Computed values

V_O–S complex near the a-HfO2/a-In2O3 interface (distance from interface 1 into the amorphous HfO2: 5.4 Å) was studied in TASK (remark: one site in one model; a metastable level in HSE06; includes a wider rearrangement of the stack; an unsure charge correction; the same calculation in HSE06 missed its lab check), where its (+3/+2) charge transition level above the a-In2O3 VBM equals 0.61 eV.